Compound & Space group & System & Functional & Result & lab value \\
\hline
CdAs2 & I4122 & -0.8% uniaxial strain along [001] & hybrid DFT (HSE06) & lattice parameter a 8.085 Å; c 4.670 Å; ρ 5.706 g/cm3; mean distance to the closest neighbouring atom 2.530 Å; min. Cd–1NN distance 2.723 Å; maximum distance from Cd to its first-shell neighbors 2.723 Å & unstrained CdAs2 (tetragonal, I4122): a = 7.954, c = 4.678 Å (300 K), density 5.88 g/cm³ \\
AgAuPbO$_2$ (silver gold lead oxide) & C2/c & - & DFT (r2SCAN) & lattice parameter a 8.498 Å; b 9.097 Å; c 6.212 Å; ρ 10.09 g/cm3; mean distance to the closest neighbouring atom 2.099 Å; ∠(a, c) of the conventional cell 131.8 deg & - \\